crystal & space group & system & functional & remark & result \\
\hline
SiC & P6$_3$mc, hexagonal & V_C at the Si-core 30° Shockley partial dislocation on the basal plane, 4H polytype, Burgers vector 1/3⟨1-100⟩, line along ⟨11-20⟩, glide plane (0001), core structure: glide set, with its core atoms paired along the line, one defect per 12.3 Å of line & dielectric-dependent r2SCAN hybrid on r2SCAN geometries & the same calculation in r2SCAN missed its lab check in Si & E$_b$ to the dislocation (E$_b$ > 0 attractive), E$_F$ at midgap, q$_{core}$ = 0, q$_{bulk}$ = +2 2.18 eV \\
initially clean TiN(100) after adsorption of 11.2 O atoms per nm² & - & in-plane supercell area: 0.71 nm2 & r2SCAN+rVV10 & a rebuilt layer, which a real surface needn't reach; from a provisional projection; the slab may be too thin & mean ICOHP in the unmodified structure for the back bonds to N that remain intact when surface Ti binds 4 added O and is lifted -3.40 eV; ICOHP_avg of retained Ti–N back bonds following the modification step (lifted surface Ti coordinated by 4 introduced O) -5.93 eV \\
neutral Mn atom interacting with a neutral Br atom in vacuum & - & lowest electronic state found, relative to the separated-atom limit & scalar-relativistic MP2 & not checked against measurements & interaction potential at an internuclear distance of 2 Å -2.049 eV \\
three-step thermal ALD of Al$_3$Sc with ScBr$_3$, AlI$_3$ and H$_2$ pulses, in that order, on Al$_3$Sc(111) with mixed Al–Sc termination & - & doses: 10 Pa for 2 s then 100 Pa for 10 s then 100 Pa for 10 s, with 5 s purges & a mean-field microkinetic model on rev-vdW-DF2 (worse than guessing on published processes) & this model missed its lab check; no growth of Al3Sc, with solid ScI3 favoured; that may be false, as this functional puts deposition too far uphill; not yet steady; growth may be false, as a reactant would probably just condense & net Al gain per ALD cycle at a substrate temperature of 200 °C -0.012 atoms/nm²; net Sc gain per ALD cycle at a substrate temperature of 200 °C 0.00 atoms/nm² \\